{"compound": "underdense amorphous InGaZnO4 of density 5.24 g/cm³", "system": "Ga atom (bonded to 4 O; 3.50 Å from the defect) at an O vacancy (charge +2; the missing O was bonded to 1 In and 2 Ga; nearest metals Ga at 1.9 Å, Ga at 2.2 Å, In at 2.7 Å, Ga at 3.2 Å and Zn at 3.5 Å)", "method": "r²SCAN", "remark": "such values missed their lab check; a learned potential made the glass; the sign means little, as η is near 1", "⁷¹Ga quadrupolar coupling constant C_Q [MHz]": -26.2, "asymmetry parameter of the nuclear quadrupole interaction": 0.94}